First-principles data

At the LAK level, CrB-type VB [Cmcm] shows a density of states within about 0.2 eV of the Fermi level of 0.283 states/eV per atom and a mean Fermi velocity of 4.175 10⁵ m/s.

According to LDA, orthorhombic scandium telluride ScTe<sub>2</sub> [#71] (uniaxial strain ε = +1% along [010]) has a density of states within about 0.2 eV of the Fermi level of 0.350 states/eV per atom.

At the r2SCAN level, orthorhombic Ti<sub>3</sub>GeO [#63] shows a density of states within about 0.2 eV of the Fermi level of 0.469 states/eV per atom.

According to PBEsol+SOC, Li3CoC4 [Immm] has a density of states within about 0.2 eV of the Fermi level of 0.239 states/eV per atom, a largest spin moment on one atom of 0.250 μB and a largest orbital moment on one atom, in size of 0.009 μB.